cation-deficient wurtzite Al0.75Sc0.25N with 2.08% of cation sites vacant to compensate Si on 6.25% of cation sites, (0001) film, +1% epitaxial strain, one Al32Sc12Si3N48 SQS supercell by r²SCAN+rVV10 → average Born dynamical charge of N transverse to the c axis -2.70 e, average Born effective charge of N, ∥ c -2.87 e